{"compound": "tetragonal Pd5Ge2", "space_group": "#123", "method": "r2SCAN", "theoretical band gap [eV]": 0.00}
{"compound": "tetragonal LaB2C2", "space_group": "#127", "system": "treated as non-magnetic", "method": "r2SCAN", "theoretical band gap [eV]": 0.00}